Computed values

Y2GaAl (Fm-3m) / DFT (r2SCAN) / intraband plasma frequency 4.03 eV / rms band velocity at the Fermi level 6.43 ×10⁵ m/s / λ × ρ$_0$ 21.0 ×10⁻¹⁶ Ω m²